First-principles data

[r²SCAN+rVV10] α-cristobalite SiO2(101) with 4.9 single silanols per nm², band of the scissor of CH2 bonded to two C (mixed with the bend of CH bonded to two C and Ir; C-C stretch of CH bonded to two C and Ir; 5 modes per cell) at the reacting site after the step O-H* + Ir(EtCp)(cod) → O-Ir(cod)* + EtCpH (cod = 1,5-cyclooctadiene), 1.6 nm² cell (remark: the product may have lower forms): proportion of the band due to the named motion = 67 %